{"formula": "Sr7In3O2", "sg": "P2/m", "case": "neutral Sr vacancy (site 4 of 4), 24-atom cell", "xc": "DFT-r2SCAN", "average outward movement of the atoms coordinating the defect site [Å]": 0.187, "maximum host-atom displacement Δr_max [Å]": 0.458}
{"formula": "In2BiO5", "sg": "C2/c", "case": "(100) surface, 10.3 Å film", "xc": "BEEF-vdW", "remark": "doubtful: it includes the strain energy of another functional's geometry", "surface energy [J/m^2]": 1.06}
{"formula": "InHS", "sg": "P1̄", "case": "substitutional arsenic on the sulfur site, 1 of 8 replaced", "xc": "DFT (LDA)", "net spin magnetisation per cell [μB]": 0.913, "largest single-site spin moment (m_max) [μB]": 0.321}
{"formula": "In3Al2P4Sb", "sg": "R3m", "case": "(11-20) surface, 8.3 Å film", "xc": "DFT-HSE06", "ionization energy [eV]": 5.52}
{"formula": "NaAg₂AsO₄", "sg": "I4̄2m", "xc": "DFT (LDA)", "remark": "doubtful: it includes the strain energy of another functional's geometry", "E_form [eV per atom]": -1.01}
{"formula": "Mg2Si2P3As", "sg": "C2", "xc": "DFT-PBEsol", "polycrystalline shear modulus in the Voigt-Reuss-Hill approximation [GPa]": 30.46, "modulus of elasticity (Hill average) [GPa]": 80.05, "Poisson's ratio (Voigt–Reuss–Hill average)": 0.314}
{"formula": "(101̄0) Ni₅Al surface", "sg": "P6̄2m", "case": "film thickness 3.7 Å", "xc": "DFT-r2SCAN", "density of states within about 0.2 eV of the Fermi energy [states/eV per atom]": 0.888, "spin polarization near the Fermi level [%]": -57.33, "largest single-site spin moment (m_max) [μB]": 0.699}
{"formula": "NbAs₂", "sg": "C2/m", "case": "substitutional zirconium on the niobium site, 1 of 16 replaced", "xc": "DFT-HSE06", "remark": "doubtful: it includes the strain energy of another functional's geometry", "substitution energy E_sub [eV]": -0.25}
{"formula": "(101) BaAl₂Si₂ surface", "sg": "I4/mmm", "case": "film thickness 12.0 Å", "xc": "DFT-HSE06", "density of states within about 0.2 eV of the Fermi energy [states/eV per atom]": 0.300}
{"formula": "Bi₂In₂Sb₂Te₉", "case": "substitutional cadmium on the bismuth site in a sheet, 1 of 4 replaced", "xc": "DFT-HSE06", "theoretical maximum gap around the Fermi energy [eV]": 0.649, "theoretical energy gap between occupied and unoccupied states [eV]": 0.000}
{"formula": "ordered Hf₀.₂Zr₀.₈Se₂", "sg": "C2/m", "case": "isolated sheet, 2-layer", "xc": "rVV10", "hole effective mass (harmonic mean over directions) [mₑ]": 0.185}
{"formula": "Cr", "sg": "Pm-3n", "case": "Co substituting for Cr (12-fold site), 1 in 32", "xc": "r²SCAN+rVV10", "density of states within about 0.4 eV of the Fermi energy [states/eV per atom]": 0.783}
{"formula": "Zr₂N₂S", "sg": "P3̄m1", "xc": "TPSS", "theoretical min. direct gap [eV]": 1.663}
{"formula": "TaNi₄Cu", "sg": "F4̄3m", "case": "neutral vacant copper site, 24 atoms per supercell", "xc": "DFT-r2SCAN", "density of states within about 0.4 eV of the Fermi energy [states/eV per atom]": 0.694}
{"formula": "Sr3Co2O4Cl2", "sg": "I4/mmm", "case": "(101) surface, 3.8 Å film", "xc": "DFT (LDA)", "density of states within about 0.2 eV of the Fermi energy [states/eV per atom]": 0.868, "spin polarization near the Fermi level [%]": -86.51, "largest single-site spin moment (m_max) [μB]": 2.352}
{"formula": "(100) PbFCl-type NdSF surface", "case": "film thickness 9.7 Å", "xc": "DFT-PBEsol", "ionization energy [eV]": 5.02}